Computed values

rev-vdW-DF2 predicts that Ta<sub>2</sub>Si<sub>3</sub>C<sub>3</sub>Sn<sub>2</sub> in R3m, No. 160 has a volume per atom of 15.6 A^3/atom.

MACE-MPA-0 (machine-learned potential) gives InAl3O6 in R3 (+1.6% biaxial strain in the (0001) plane) a volume per atom of 9.9 A^3/atom.

MACE-MPA-0 (machine-learned potential) gives W2IrNi in Pmm2 a volume per atom of 14.3 A^3/atom.

DFT-PBEsol predicts that CsRbMnHgF6 in P42/mmc (remark: doubtful) has a volume per atom of 17.1 A^3/atom.